First-principles data

| formula | symmetry | case | functional | remark | result |
|---|---|---|---|---|---|
| the gas-phase dissociative electron attachment e⁻ + SnHCl2 → SnCl2⁻ + H | - | - | r2SCAN-D4//ωB97X-D3(BJ) | not checked against measurements | thermodynamic energy threshold E_thr at 0 K -0.53 eV |
| 4H-SiC | - | Cd replacing Si, 4H host, defect with net charge -2 on the hexagonal silicon lattice site | HSE | from a small supercell, whose images affect the defect strongly | smallest eigenvalue of the on-site force-constant matrix of Cd 16.3 eV/Å²; intermediate principal on-site spring constant k_mid of cadmium 16.7 eV/Å²; largest eigenvalue of the on-site force-constant matrix of Cd 16.7 eV/Å² |
| clean copper (111) surface | - | reaction HfCp(NMe2)3 → C11H22HfN3* + H* (by C-H scission; HfCp(NMe2)3 = (cyclopentadienyl)tris(dimethylamido)hafnium) at a full inhibitor layer of pyridine (bound by pyridine → C5H4N* + ½ H2; 4.7 per nm²), less one molecule per cell,, 1.48 nm² periodic slab, gas held at 10 Pa | transition-state theory on r2SCAN+rVV10 | not checked against measurements; with estimated vibrations | Arrhenius E_a of the reaction from the adsorbed state at 250 °C 1.41 eV; log10 of the forward prefactor in s⁻¹ at 250 °C, with the adsorbed state as the initial state 12.7; lg(k/s⁻¹) for the reaction starting from the adsorbed state, 250 °C -0.8; base-10 logarithm of the reactive sticking coefficient, 250 °C -12.1 |
| the reaction C2H2* → 2 CH* on Ru(10-15) | - | - | harmonic transition-state theory on RPBE//rev-vdW-DF2 | - | log10 of the forward rate constant in s⁻¹ at 200 °C 2.1; log10 of the forward rate constant in s⁻¹ at 300 °C 4.0; log10 of the forward rate constant in s⁻¹ at 400 °C 5.4; log10 k_b (s⁻¹ per site, unit coverages) at 300 °C 0.7; reactive sticking coefficient at 300 °C (log10) 0.0 |
| bare ruthenium(0001) versus amorphous Ta₂O₅, OH coverage 4.7 nm⁻² | - | initial uptake of bis(ethylcyclopentadienyl)ruthenium after the inhibitor bis(dimethylamino)dimethylsilane (100 Pa; a full layer wherever it stays), precursor partial pressure 10 Pa | transition-state theory on r2SCAN+rVV10 (no better than guessing on published processes) | this method missed its lab check on sticking probabilities; first steps on ideal surfaces, not a film's selectivity; one patch of a glass that a learned potential made; the slab has a lower form; this approach missed its lab check on selectivity; uptake on Ru(0001) is rough | log10[uptake rate on Ru(0001) / uptake rate on Ta₂O₅] at 150 °C 64.0 |
| clean tungsten (110) surface | - | reaction Mo(MeCp)(CO)2(NO) → O* + C8H7MoNO2* (Mo(MeCp)(CO)2(NO) = dicarbonyl(methylcyclopentadienyl)(nitrosyl)molybdenum) at a full inhibitor layer of butanethiol (bound by BuSH → C4H9* + S* + ½ H2; 2.7 per nm²), 1.48 nm² periodic slab, gas held at 10 Pa | transition-state theory on rev-vdW-DF2//r2SCAN+rVV10 | not checked against measurements; from a constrained structure, not a true saddle; its electronic state is in doubt; the inhibitors move aside, over an unknown barrier; the top may be a constrained point on the way into the layer; with estimated vibrations | common logarithm of the net per-site reaction rate in s⁻¹ at 150 °C, competition from other reactions ignored -5.6; common logarithm of the net per-site reaction rate in s⁻¹ at 250 °C, competition from other reactions ignored -4.9; common logarithm of the net per-site reaction rate in s⁻¹ at 350 °C, competition from other reactions ignored -4.4 |
| the reaction MoO(C6H6)* → Mo(C6H6)* + O* on Mo(111) | - | - | harmonic transition-state theory on rev-vdW-DF2 | this method missed its lab check on barriers | log10 of the forward rate constant in s⁻¹ at 200 °C 5.2; log10 of the forward rate constant in s⁻¹ at 300 °C 6.6; log10 of the forward rate constant in s⁻¹ at 400 °C 7.6; log10 k_b (s⁻¹ per site, unit coverages) at 300 °C 6.6 |
| PbZrO₃ (lead zirconium oxide) | #55 | Au replacing Zr | r2SCAN with HSE06 band edges | spin-orbit coupling matters here, and is left out; less sure for a partly filled d or f shell; the host's gap is unsure | transition level ε(+1/-1) measured from the VBM 1.21 eV; transition level ε(+1/-1) measured down from the CBM 2.65 eV; transition level ε(-1/-3) measured from the VBM 1.34 eV; transition level ε(-1/-3) measured down from the CBM 2.51 eV |